- the aqueous cleavage of the In-O bond of [In(OH)3-OSi(OH)3]⁻ (a cluster model of a silicate of In) by HF2⁻, 3 further explicit waters, etchant at 1 mol/L, a path on which the metal first binds the new group: LC-ωPBE-D3(BJ)/SMD//B3LYP-D4 (remark: this method missed its lab check; continuum solvation is poor at so high a charge; includes the metal's uptake of water; the metal may hold too few waters; forms with a further bridge, which can be much lower, were left out) Gibbs energy of the reactant complex relative to the separated reactants (25 °C) -0.1 kJ/mol, Gibbs energy of the first transition state relative to the separated reactants (In-F forms, 25 °C) 13.9 kJ/mol, Gibbs energy of the first intermediate relative to the separated reactants (with the bond whole and a new group other than water on the metal, 25 °C) -12.4 kJ/mol, Gibbs energy of the second transition state relative to the separated reactants (In-F forms, 25 °C) -4.6 kJ/mol, Gibbs energy of the second intermediate relative to the separated reactants (with the bond whole and a new group other than water on the metal, 25 °C) -16.2 kJ/mol, Gibbs energy of the third transition state relative to the separated reactants (2 H transfers, 25 °C) 1.6 kJ/mol
- the aqueous cleavage of the Si-N bond of Si(NH2)(OH)2-NH2 (a cluster model of silicon nitride) by OH⁻, 3 further explicit waters, etchant at 1 mol/L, associative path: ωB97M-V/C-PCM//B3LYP-D4 (remark: this method missed its lab check) Gibbs energy of the reactant complex relative to the separated reactants (25 °C) 4.3 kJ/mol, Gibbs energy of the first transition state relative to the separated reactants (Si-O forms and H transfer, 25 °C) 48.7 kJ/mol, Gibbs energy of the first intermediate relative to the separated reactants (adduct, 25 °C) 27.1 kJ/mol, Gibbs energy of the second transition state relative to the separated reactants (H transfer, 25 °C) 37.4 kJ/mol, Gibbs energy of the second intermediate relative to the separated reactants (adduct, 25 °C) 11.8 kJ/mol, Gibbs energy of the third transition state relative to the separated reactants (H transfer, 25 °C) 25.8 kJ/mol
- aqueous cleavage of the Si-O bond of SiH(OSiH3)2-OSiH3 (a cluster model of hydrogen silsesquioxane) by water (helped by H3PO4), with 3 extra explicit water molecules and 1 M etchant, via an associative route: PBE0-D3(BJ)/SMD//B3LYP-D4 (remark: this method missed its lab check) Gibbs energy of the reactant complex relative to the separated reactants (25 °C) 25.9 kJ/mol, Gibbs energy of the first transition state relative to the separated reactants (Si-O forms, 25 °C) 73.0 kJ/mol, Gibbs energy of the intermediate relative to the separated reactants (adduct, 25 °C) 69.5 kJ/mol, Gibbs energy of the second transition state relative to the separated reactants (Si-O breaks and 2 H transfers, 25 °C) 74.4 kJ/mol, Gibbs energy of the product complex relative to the separated reactants (25 °C) 26.8 kJ/mol
- the aqueous cleavage of the Ti-N bond of Ti(OOH)(OH)2-NHTi(OH)3 (a cluster model of titanium nitride in peroxide) by acid hydrolysis with H3O⁺, 3 further explicit waters, etchant at 1 mol/L, hydrolysis: r2SCAN-D4/SMD//B3LYP-D4 (remark: this method missed its lab check; includes the metal's uptake of water; the metal may hold too few waters; forms with a further bridge, which can be much lower, were left out) Gibbs energy of the reactant complex relative to the separated reactants (25 °C) -10.8 kJ/mol, Gibbs energy of the transition state relative to the separated reactants (Ti-N breaks, 25 °C) 21.6 kJ/mol, Gibbs energy of the product complex relative to the separated reactants (25 °C) -72.1 kJ/mol
- the aqueous cleavage of the Si-H bond of Si(OH)-H on an edge of a ten-atom cage cut from silicon and capped with H, as on a (100) face (a cluster model of silicon) by HF, 3 further explicit waters, etchant at 1 mol/L, associative path: PBE0-D3(BJ)/SMD//B3LYP-D4 (remark: this method missed its lab check) Gibbs energy of the reactant complex relative to the separated reactants (25 °C) 10.6 kJ/mol, Gibbs energy of the first transition state relative to the separated reactants (Si-F forms and 2 H transfers, 25 °C) 51.9 kJ/mol, Gibbs energy of the intermediate relative to the separated reactants (adduct, 25 °C) 51.4 kJ/mol, Gibbs energy of the second transition state relative to the separated reactants (Si-H breaks and H transfer, 25 °C) 60.4 kJ/mol, Gibbs energy of the product complex relative to the separated reactants (25 °C) -62.7 kJ/mol
- breaking of the Si-O bond in a cluster model of SiO2, SiF3-OSiH3, on reaction with H2F3⁻ in the aqueous phase, with 3 extra explicit water molecules and 1 M etchant, via an associative route: PBE0-D3(BJ)/SMD//B3LYP-D4 (remark: this method missed its lab check) Gibbs energy of the reactant complex relative to the separated reactants (25 °C) 29.3 kJ/mol, Gibbs energy of the first transition state relative to the separated reactants (Si-F forms, 25 °C) 33.6 kJ/mol, Gibbs energy of the first intermediate relative to the separated reactants (adduct, 25 °C) -17.4 kJ/mol, Gibbs energy of the second transition state relative to the separated reactants (Si-F forms and 3 H transfers, 25 °C) 13.6 kJ/mol, Gibbs energy of the second intermediate relative to the separated reactants (adduct, 25 °C) -19.2 kJ/mol, Gibbs energy of the third intermediate relative to the separated reactants (adduct, 25 °C) -20.9 kJ/mol
- aqueous cleavage of the Si-As bond of SiH2(OH)-AsH2 (a cluster model of arsenic-doped silicon) by HF2⁻, with 3 extra explicit water molecules and 1 M etchant, via an associative route: DLPNO-CCSD(T)/CBS//B3LYP-D4 plus ωB97M-V/SMD solvation (remark: this method missed its lab check) Gibbs energy of the reactant complex relative to the separated reactants (25 °C) 25.6 kJ/mol, Gibbs energy of the first transition state relative to the separated reactants (Si-F forms, 25 °C) 49.9 kJ/mol, Gibbs energy of the intermediate relative to the separated reactants (adduct, 25 °C) 37.6 kJ/mol, Gibbs energy of the second transition state relative to the separated reactants (Si-As breaks and H transfer, 25 °C) 38.6 kJ/mol, Gibbs energy of the product complex relative to the separated reactants (25 °C) -75.6 kJ/mol
- neutral aqueous hydrolysis of Si(OH)3–N(CH3)2 (a cluster mimicking SiCN) at the Si–N bond, model with 3 extra explicit waters, reacting associatively in pure water: LC-ωPBE-D3(BJ)/SMD//B3LYP-D4 (remark: this method missed its lab check) Gibbs energy of the reactant complex relative to the separated reactants (25 °C) -0.4 kJ/mol, Gibbs energy of the first transition state relative to the separated reactants (Si-O forms and 2 H transfers, 25 °C) 50.1 kJ/mol, Gibbs energy of the intermediate relative to the separated reactants (adduct, 25 °C) -17.3 kJ/mol, Gibbs energy of the second transition state relative to the separated reactants (Si-N breaks and H transfer, 25 °C) 4.0 kJ/mol, Gibbs energy of the product complex relative to the separated reactants (25 °C) -55.8 kJ/mol
- the aqueous cleavage of the Si-Si bond of Si(OH)2F-SiH3 (a cluster model of silicon) by HF, 3 further explicit waters, etchant at 1 mol/L, associative path: ωB97M-V/SMD//B3LYP-D4 (remark: this method missed its lab check) Gibbs energy of the reactant complex relative to the separated reactants (25 °C) 18.7 kJ/mol, Gibbs energy of the first transition state relative to the separated reactants (Si-F forms and 2 H transfers, 25 °C) 35.2 kJ/mol, Gibbs energy of the intermediate relative to the separated reactants (adduct, 25 °C) 23.0 kJ/mol, Gibbs energy of the second transition state relative to the separated reactants (Si-Si breaks and 3 H transfers, 25 °C) 81.6 kJ/mol, Gibbs energy of the product complex relative to the separated reactants (25 °C) -115.9 kJ/mol
- aqueous oxidation of the Si-C bond of Si(OH)3-CH2SiH3 (a cluster model of SiC or SiCO) by HO2⁻, stepwise oxidation mechanism, 3 additional explicit waters, etchant concentration 1 mol/L: ωB97M-V/SMD//B3LYP-D4 (remark: this method missed its lab check) Gibbs energy of the reactant complex relative to the separated reactants (25 °C) -10.6 kJ/mol, Gibbs energy of the first transition state relative to the separated reactants (Si-O forms, 25 °C) 28.0 kJ/mol, Gibbs energy of the intermediate relative to the separated reactants (adduct, 25 °C) 18.7 kJ/mol, Gibbs energy of the product complex relative to the separated reactants (25 °C) -311.1 kJ/mol
- Si-O bond breaking by NH3 in the water-solvated Si(OSiH3)2(CH3)-OSiH3 cluster model of a low-permittivity organosilicate, with 3 extra explicit water molecules and 1 M etchant, via an associative route: ωB97M-V/C-PCM//B3LYP-D4 (remark: this method missed its lab check) Gibbs energy of the reactant complex relative to the separated reactants (25 °C) 40.5 kJ/mol, Gibbs energy of the first transition state relative to the separated reactants (Si-N forms, 25 °C) 73.3 kJ/mol, Gibbs energy of the intermediate relative to the separated reactants (adduct, 25 °C) 74.1 kJ/mol, Gibbs energy of the second transition state relative to the separated reactants (Si-O breaks, 25 °C) 143.1 kJ/mol, Gibbs energy of the product complex relative to the separated reactants (25 °C) 74.6 kJ/mol
- the aqueous oxidation of the Si-H bond of Si(OH)2F-H by H2O2, 3 further explicit waters, etchant at 1 mol/L, multistep oxidation: r2SCAN-D4/SMD//B3LYP-D4 (remark: this method missed its lab check) Gibbs energy of the reactant complex relative to the separated reactants (25 °C) 10.3 kJ/mol, Gibbs energy of the first transition state relative to the separated reactants (Si-O forms and 2 H transfers, 25 °C) 55.8 kJ/mol, Gibbs energy of the intermediate relative to the separated reactants (adduct, 25 °C) 41.3 kJ/mol, Gibbs energy of the second transition state relative to the separated reactants (H-O forms, Si-H breaks, O-O breaks and 2 H transfers, 25 °C) 60.5 kJ/mol, Gibbs energy of the product complex relative to the separated reactants (25 °C) -440.6 kJ/mol
- the aqueous cleavage of the Si-Si bond of SiH2(OH)-SiH2PH2 (a cluster model of phosphorus-doped silicon) by OH⁻, 3 further explicit waters, etchant at 1 mol/L, associative path: ωB97M-V/SMD//B3LYP-D4 (remark: this method missed its lab check) Gibbs energy of the reactant complex relative to the separated reactants (25 °C) -13.6 kJ/mol, Gibbs energy of the first transition state relative to the separated reactants (Si-O forms and 2 H transfers, 25 °C) 38.7 kJ/mol, Gibbs energy of the first intermediate relative to the separated reactants (adduct, 25 °C) 13.9 kJ/mol, Gibbs energy of the second intermediate relative to the separated reactants (with the bond broken and a new group on the center, 25 °C) -15.0 kJ/mol, Gibbs energy of the third transition state relative to the separated reactants (H transfer, 25 °C) -4.8 kJ/mol, Gibbs energy of the product complex relative to the separated reactants (25 °C) -106.9 kJ/mol
- the aqueous cleavage of the Hf-O bond of Hf(OH)3-OHf(OH)3 (a cluster model of HfO2) by OH⁻, 2 further explicit waters, etchant at 1 mol/L, hydrolysis: PBE0-D3(BJ)/SMD//B3LYP-D4 (remark: this method missed its lab check; includes the metal's uptake of water; the metal may hold too few waters; forms with a further bridge, which can be much lower, were left out) Gibbs energy of the reactant complex relative to the separated reactants (25 °C) -95.1 kJ/mol, Gibbs energy of the transition state relative to the separated reactants (Hf-O breaks, 25 °C) -44.9 kJ/mol, Gibbs energy of the product complex relative to the separated reactants (25 °C) -59.1 kJ/mol
- aqueous Si–Ge oxidation reaction between H2O2 and the SiHF2–GeH3 molecular cluster model of SiGe, stepwise oxidation mechanism, 3 additional explicit waters, etchant concentration 1 mol/L: ωB97M-V/C-PCM//B3LYP-D4 (remark: this method missed its lab check) Gibbs energy of the reactant complex relative to the separated reactants (25 °C) 24.3 kJ/mol, Gibbs energy of the first transition state relative to the separated reactants (Si-O forms and H transfer, 25 °C) 37.7 kJ/mol, Gibbs energy of the intermediate relative to the separated reactants (adduct, 25 °C) 40.5 kJ/mol, Gibbs energy of the second transition state relative to the separated reactants (Ge-O forms, Si-Ge breaks, O-O breaks and H transfer, 25 °C) 67.7 kJ/mol, Gibbs energy of the product complex relative to the separated reactants (25 °C) -442.1 kJ/mol
- aqueous cleavage of the Si-H bond of Si(SiH3)(NH2)(OH)-H (a cluster model of silicon with nitrogen) by water, model with 3 extra explicit waters, reacting associatively in pure water: ωB97M-V/C-PCM//B3LYP-D4 (remark: this method missed its lab check) Gibbs energy of the reactant complex relative to the separated reactants (25 °C) 19.3 kJ/mol, Gibbs energy of the first transition state relative to the separated reactants (Si-O forms and 2 H transfers, 25 °C) 64.2 kJ/mol, Gibbs energy of the intermediate relative to the separated reactants (adduct, 25 °C) -5.7 kJ/mol, Gibbs energy of the second transition state relative to the separated reactants (Si-H breaks and 2 H transfers, 25 °C) 84.4 kJ/mol, Gibbs energy of the product complex relative to the separated reactants (25 °C) -92.0 kJ/mol
- breaking of the Ge-Te bond in a cluster model of GeTe, GeH2(OH)-TeGeH3, on reaction with OH⁻ in the aqueous phase, explicit solvation by 3 extra waters, 1 molar etchant, direct channel, not via an adduct: ωB97M-V/SMD//B3LYP-D4 (remark: this method missed its lab check) Gibbs energy of the reactant complex relative to the separated reactants (25 °C) 9.6 kJ/mol, Gibbs energy of the transition state relative to the separated reactants (Ge-O forms and Ge-Te breaks, 25 °C) 47.2 kJ/mol, Gibbs energy of the product complex relative to the separated reactants (25 °C) -27.5 kJ/mol
- aqueous-phase oxidation of the Ge-H bond in the GeH(GeH3)F-H cluster model of Ge by the HO2⁻ anion, stepwise oxidation mechanism, 3 additional explicit waters, etchant concentration 1 mol/L: ωB97M-V/SMD//B3LYP-D4 (remark: this method missed its lab check) Gibbs energy of the reactant complex relative to the separated reactants (25 °C) 22.7 kJ/mol, Gibbs energy of the first transition state relative to the separated reactants (Ge-O forms and 2 H transfers, 25 °C) 31.8 kJ/mol, Gibbs energy of the intermediate relative to the separated reactants (adduct, 25 °C) -13.3 kJ/mol, Gibbs energy of the product complex relative to the separated reactants (25 °C) -388.0 kJ/mol
- hydrolysis of the Si–H bond of the silicon cluster model Si(SiH3)2F-H in water, model with 3 extra explicit waters, reacting associatively in pure water: PBE0-D3(BJ)/SMD//B3LYP-D4 (remark: this method missed its lab check) Gibbs energy of the reactant complex relative to the separated reactants (25 °C) 19.1 kJ/mol, Gibbs energy of the intermediate relative to the separated reactants (adduct, 25 °C) 63.0 kJ/mol, Gibbs energy of the second transition state relative to the separated reactants (Si-H breaks and H transfer, 25 °C) 64.2 kJ/mol, Gibbs energy of the product complex relative to the separated reactants (25 °C) -57.6 kJ/mol
- the aqueous cleavage of the Mo-O bond of MoO2(OH)-OMoO2OH (a cluster model of MoO3) by H2PO4⁻, 3 further explicit waters, etchant at 1 mol/L, a path on which the metal first binds the new group: ωB97M-V/C-PCM//B3LYP-D4 (remark: this method missed its lab check; includes the metal's uptake of water; the metal may hold too few waters; forms with a further bridge, which can be much lower, were left out) Gibbs energy of the reactant complex relative to the separated reactants (25 °C) -45.4 kJ/mol, Gibbs energy of the first transition state relative to the separated reactants (Mo-O forms and H transfer, 25 °C) -55.9 kJ/mol, Gibbs energy of the intermediate relative to the separated reactants (with the bond whole and a new group other than water on the metal, 25 °C) -68.2 kJ/mol, Gibbs energy of the product complex relative to the separated reactants (25 °C) -43.1 kJ/mol
- the aqueous cleavage of the Si-N bond of Si(NH2)2F-NHSiH3 (a cluster model of silicon nitride) by F⁻, 2 further explicit waters, etchant at 1 mol/L, associative path: PBE0-D3(BJ)/SMD//B3LYP-D4 (remark: this method missed its lab check) Gibbs energy of the reactant complex relative to the separated reactants (25 °C) 20.9 kJ/mol, Gibbs energy of the first transition state relative to the separated reactants (Si-O forms and H transfer, 25 °C) 73.9 kJ/mol, Gibbs energy of the first intermediate relative to the separated reactants (adduct, 25 °C) 38.2 kJ/mol, Gibbs energy of the second transition state relative to the separated reactants (2 H transfers, 25 °C) 43.5 kJ/mol, Gibbs energy of the second intermediate relative to the separated reactants (adduct, 25 °C) -8.8 kJ/mol, Gibbs energy of the third transition state relative to the separated reactants (Si-F forms, 25 °C) 62.5 kJ/mol
- aqueous-phase Si–O bond cleavage by H2O in a Si(OSiH3)2(CH3)-OSiH3 cluster model of low-k organosilicate glass, model with 3 extra explicit waters, reacting associatively in pure water: ωB97M-V/C-PCM//B3LYP-D4 (remark: this method missed its lab check) Gibbs energy of the reactant complex relative to the separated reactants (25 °C) 31.0 kJ/mol, Gibbs energy of the first transition state relative to the separated reactants (Si-O forms and 2 H transfers, 25 °C) 123.5 kJ/mol, Gibbs energy of the first intermediate relative to the separated reactants (adduct, 25 °C) 114.2 kJ/mol, Gibbs energy of the second intermediate relative to the separated reactants (adduct, 25 °C) 102.4 kJ/mol, Gibbs energy of the third transition state relative to the separated reactants (Si-O breaks and 3 H transfers, 25 °C) 117.6 kJ/mol, Gibbs energy of the product complex relative to the separated reactants (25 °C) 34.2 kJ/mol
- aqueous cleavage of the Si-O bond of Si(OH)-O at a corner of the prism Si6O9, on the edge between its two triangles, whose other corners bear H (a cluster model of SiO2) by H3PO4, with 3 extra explicit water molecules and 1 M etchant, via an associative route: ωB97M-V/C-PCM//B3LYP-D4 (remark: this method missed its lab check) Gibbs energy of the reactant complex relative to the separated reactants (25 °C) 16.4 kJ/mol, Gibbs energy of the first transition state relative to the separated reactants (Si-O forms, 25 °C) 47.2 kJ/mol, Gibbs energy of the intermediate relative to the separated reactants (adduct, 25 °C) 38.0 kJ/mol, Gibbs energy of the second transition state relative to the separated reactants (Si-O breaks and 2 H transfers, 25 °C) 86.0 kJ/mol, Gibbs energy of the product complex relative to the separated reactants (25 °C) 30.4 kJ/mol
- the aqueous cleavage of the Si-Cl bond of SiH(SiH3)2-Cl (a cluster model of silicon after a halogen's etch) by OH⁻, 3 further explicit waters, etchant at 1 mol/L, direct path with no adduct: r2SCAN-D4/SMD//B3LYP-D4 (remark: this method missed its lab check) Gibbs energy of the reactant complex relative to the separated reactants (25 °C) 36.1 kJ/mol, Gibbs energy of the product complex relative to the separated reactants (25 °C) -79.4 kJ/mol